Computed values

InS2Sc (P2, No. 3) / PBEsol / ΔHf: -1.1 eV atom⁻¹
Mg4HfAg5 (P4/mmm) / TM / average volume per atom: 18 Å3/atom